Simulation summary

Al3Sc [Pm-3m], dissolved K, rich limits set by the pure elements or spontaneous vacancies, ignoring other compounds
functional: optB86b-vdW on r²SCAN geometries
remark: the same calculation in r2SCAN missed its lab check
equilibrium activation energy of diffusion by Al vacancies, from its most stable site (Al-rich): 4.35 eV
equilibrium activation energy of diffusion by Al vacancies, from its most stable site (Sc-rich): 1.58 eV

AuAl2 [Fm-3m], dissolved Sn, rich limits set by the pure elements or spontaneous vacancies, ignoring other compounds
functional: RPBE on r²SCAN geometries
remark: the same calculation in r2SCAN missed its lab check
equilibrium activation energy of diffusion by Al vacancies, from its most stable site (Au-rich): 1.39 eV
equilibrium activation energy of diffusion by Al vacancies, from its most stable site (Al-rich): 2.01 eV

NbAl3 [I4/mmm], Cd solute, chemical potentials bounded by the elemental phases or spontaneous vacancy formation, competing compounds not considered
functional: PBEsol on r²SCAN geometries
remark: the same calculation in r2SCAN missed its lab check
equilibrium activation energy of diffusion by Al vacancies, from its most stable site (Nb-rich): 2.75 eV
equilibrium activation energy of diffusion by Al vacancies, from its most stable site (Al-rich): 3.31 eV

ScAl [Pm-3m], K solute, chemical potentials bounded by the elemental phases or spontaneous vacancy formation, competing compounds not considered
functional: optB86b-vdW on r²SCAN geometries
remark: the same calculation in r2SCAN missed its lab check; this route is in doubt
equilibrium activation energy of diffusion by Al vacancies, from its most stable site (Sc-rich): 3.02 eV
equilibrium activation energy of diffusion by Al vacancies, from its most stable site (Al-rich): 5.87 eV

RuAl [Pm-3m], Rh solute, chemical potentials bounded by the elemental phases or spontaneous vacancy formation, competing compounds not considered
functional: r2SCAN meta-GGA
remark: this method missed its lab check; this route is in doubt
equilibrium activation energy of diffusion by Al vacancies, from its most stable site (Ru-rich): 7.28 eV
equilibrium activation energy of diffusion by Al vacancies, from its most stable site (Al-rich): 11.55 eV

PtAl2 [Fm-3m], Ag solute, chemical potentials bounded by the elemental phases or spontaneous vacancy formation, competing compounds not considered
functional: PBEsol on r²SCAN geometries
remark: the same calculation in r2SCAN missed its lab check
equilibrium activation energy of diffusion by Al vacancies, from its most stable site (Pt-rich): 2.09 eV
equilibrium activation energy of diffusion by Al vacancies, from its most stable site (Al-rich): 5.15 eV

Ni2Al3 [P-3m1], Si solute, chemical potentials bounded by the elemental phases or spontaneous vacancy formation, competing compounds not considered
functional: RPBE on r²SCAN geometries
remark: the same calculation in r2SCAN missed its lab check
equilibrium activation energy of diffusion by Al vacancies, from its most stable site (Ni-rich): 2.68 eV
equilibrium activation energy of diffusion by Al vacancies, from its most stable site (Al-rich): 3.67 eV

Ru2Al3 [I4/mmm], Ca solute, chemical potentials bounded by the elemental phases or spontaneous vacancy formation, competing compounds not considered
functional: RPBE on r²SCAN geometries
remark: the same calculation in r2SCAN missed its lab check; this route is in doubt
equilibrium activation energy of diffusion by Al vacancies, from its most stable site (Ru-rich): 2.74 eV
equilibrium activation energy of diffusion by Al vacancies, from its most stable site (Al-rich): 4.94 eV